First-principles data

We ran r2SCAN+U on FeLiRb2F6 [#225] and found that its density is 4.19 g/cm³ and its energy above competing phases is -7 meV/atom.
We ran r2SCAN+rVV10 on MoTeSe [#164] and found that its density is 7.25 g/cm³, its energy above competing phases is 29 meV/atom and its cohesive energy is 4.24 eV/atom.